Computed values

clean Rh(111) surface, surface Rh atom (bonded to 9 Rh, and to Br of the adsorbate; 0.1 Å above the adsorbate-free surface's top heavy atom; one of 3 alike) beside intact adsorbed SiBr4, surface coverage 1.01 nm⁻²
functional: r²SCAN ΔSCF on r²SCAN+rVV10 geometries
remark: its lab check passed, but had no case like this; at best metastable, as a reacted form is lower
Rh 3d5/2 core-level binding energy relative to E_F (calibrated against one experimental peak): 306.85 eV
Rh 3d5/2 core-level shift with respect to the substrate line: -0.37 eV
initial-state term of ΔE_B(Rh 3d5/2) relative to the substrate line: -0.43 eV
Rh 3d5/2 core-level shift from the substrate line (final-state part only): 0.06 eV